Calculated properties

With HSE06 on r²SCAN+rVV10 geometries, we obtain for Ca-doped Pbcn HfO2 (3.12 cat.% Ca) with compensating O vacancies on 1.56% of O sites (0 GPa, Hf31CaO63 quasirandom supercell, single configuration) (remark: not checked against measurements) a calculated electronic band gap (counting any defect levels) of 5.30 eV. Calculations on Ni_Os at the (0001) I2 stacking fault in hexagonal Os (space group P63/mmc, no. 194) with r2SCAN yield a Q_Bader(Ni), site nearest the fault plane of 0.15 e, a d_min(Ni–X) at the site nearest the fault plane, X = any neighboring atom of 2.667 Å, a nickel Bader net charge away from the fault (bulk-like site) of 0.14 e, a shortest interatomic distance to Ni at a site far from the fault of 2.667 Å and a relaxation volume Ω_rel in the bulk-like region distant from the fault of -2.6 Å³. Calculations on one Fe atom on free-standing monolayer 1H-WS2 with two S vacancies, one in each face and as close as they can be with HSE06+rVV10 on r²SCAN+rVV10 geometries (remark: the same calculation in r2SCAN+rVV10 missed its lab check) yield an E_sheet + E_free atom − E_sheet+atom at the most stable site of 2.84 eV, an E_TS − E_free atom for penetration through the sheet of 1.03 eV, an energy at the most stable site relative to an adatom on the pristine sheet of -2.22 eV and a relative energy of the pass-through transition state (zero: adatom on pristine sheet) of 1.66 eV. Calculations on Cl at the Σ9 (221)[1-10] symmetric tilt grain boundary in bcc Mo (one solute atom per 0.89 nm²) with r2SCAN (remark: only its sign was checked against measurements) yield a Rice-Wang change in work of separation per solute atom, solute left in its as-cleaved position (negative if embrittling) of -3.98 eV and a ΔW_sep per unit area, no solute redistribution after cleavage of -0.71 J/m². With scalar-relativistic r²SCAN, we obtain for a two-atom system of uncharged Sn and Cs in free space (lowest-energy state found, separate α and β spatial orbitals) a net unpaired electron count at an internuclear distance of 0.9 Å of 3, a net unpaired electron count at an internuclear distance of 1 Å of 1, a net unpaired electron count at an internuclear distance of 1.1 Å of 1, a net unpaired electron count at an internuclear distance of 1.2 Å of 1, a net unpaired electron count at an internuclear distance of 1.3 Å of 1 and a net unpaired electron count at an internuclear distance of 1.4 Å of 1. With HSE06, we obtain for tetragonal AgLi2Sn2 (space group I41/amd, no. 141) (at the r2SCAN equilibrium geometry) a ⟨v_F⟩ of 9.82 ×10⁵ m/s. With PBEsol on r²SCAN geometries, we obtain for Ge on Ta's site in amorphous Ta4N5 (mean over sites) (remark: not checked against measurements; a learned potential made the glass) a site-substitution energy against elemental bulk Ge and Ta of 2.73 eV. Calculations on the gas-phase reaction Rh(CH2CHCHCH2)Cp → Rh(CH2CHCHCH)Cp + H with a collision-limit estimate on ωB97M(2)//PBE0-D3(BJ) with Lindemann falloff (remark: not checked against measurements) yield a lg(k_upper / s⁻¹) at 300 °C, 100 Pa of N2 of -20.0. With ωB97M-V//ωB97X-D3(BJ), we obtain for the gas-phase dissociative electron attachment e⁻ + SiFClBr → SiFBr + Cl⁻ (remark: not checked against measurements) a 0 K thermochemical limit for the reaction of -0.95 eV. Calculations on the gas-phase dissociation SiMe2(iPr) → SiMe(iPr) + CH3 with r²SCAN-D4//ωB97X-D3(BJ) (remark: not checked against measurements) yield a D_0 of 2.81 eV. With r²SCAN+rVV10, we obtain for the removal of one surface atom as HfF4(g) on rearranged form of fluorinated monoclinic HfO2(-111), with F, after replacing 1.5 O per nm² by 2 F each (1.31 nm² cell) (remark: not checked against measurements; a rebuilt layer, which a real surface needn't reach; an upper bound) a removal energy at the easiest site found, with any ligands taken from the surface of 2.74 eV. Calculations on interstitial N in bixbyite In2O3 (space group Ia-3) (in its lowest form at each charge) with DD-r²SCAN (remark: the supercell may bias an open shell's anisotropy; not checked against measurements) yield a minimum principal component of the elastic dipole tensor, charge state +1, Fermi level at the valence band maximum (positive for expansion) of 7.9 eV, a second-largest principal value of the elastic dipole tensor P_ij at q = +1 with the Fermi level at the valence band edge (positive sign for expansion) of 10.9 eV and a maximum eigenvalue of the elastic dipole tensor P_ij for q = +1 and E_F = E_VBM (positive = expansive) of 16.4 eV.